Calculated properties

crystal	space group	system	theory	remark	result
H-covered diamond(001)-2×1	-	neutral N atom on C's site, slab model with a 1.01 nm² lateral cell	r²SCAN+rVV10	a carrier lies partly on the slab's underside; its electronic state is in doubt	Bader charge of the N atom (in the top atomic layer) -0.92 e; Bader charge of the N atom (in the fourth atomic layer (under a dimer row)) -0.95 e
cubic AlP	-	N_i center	r²SCAN	this charge state isn't settled	Bader charge of the N atom in charge state +1 -2.26 e
cubic InP	F-43m	N_i center	r²SCAN+rVV10	-	Bader charge of the N atom in charge state 0 -1.79 e
trigonal Te	-	N_i center	r²SCAN+rVV10	-	Bader charge of the N atom in charge state +1 -1.22 e; Bader charge of the N atom in charge state 0 -1.18 e; Bader charge of the N atom in charge state -1 -1.28 e
cubic CeO2	-	N_O center	r²SCAN	this charge state isn't settled	Bader charge of the N atom in charge state +5 0.43 e; Bader charge of the N atom in charge state +4 0.16 e; Bader charge of the N atom in charge state +2 -0.43 e; Bader charge of the N atom in charge state -1 -1.37 e
cubic C	Fd-3m	N_C center	r²SCAN	-	Bader charge of the N atom in charge state +1 -0.89 e; Bader charge of the N atom in charge state 0 -1.00 e; Bader charge of the N atom in charge state -1 -1.10 e
A-type La2O3	-	N_O center, Wyckoff 1a site, coordinated by 6 La and 6 O, mean neighbour distance 2.94 Å	r²SCAN	this charge state isn't settled	Bader charge of the N atom in charge state +3 -0.17 e; Bader charge of the N atom in charge state +2 -0.60 e; Bader charge of the N atom in charge state 0 -1.37 e; Bader charge of the N atom in charge state -1 -1.82 e
4H-CSi	P6_3mc	N_i center	r²SCAN	-	Bader charge of the N atom in charge state +2 -1.77 e; Bader charge of the N atom in charge state 0 -2.03 e; Bader charge of the N atom in charge state -1 -1.93 e